With r2SCAN, we obtain for Li3Cl2At in No. 44 (+2.4% biaxial strain in the (001) plane) an average volume per atom of 25 Å³ per atom.

Calculations on MnRe3Ga4Si4 in No. 107 (+3% uniaxial strain along [110]) with PBEsol yield an average volume per atom of 13 Å³ per atom.

With r2SCAN, we obtain for Au3C in No. 166 an average volume per atom of 19 Å³ per atom.

Calculations on InSiTe3 in R-3 with rVV10 yield an average volume per atom of 32 Å³ per atom.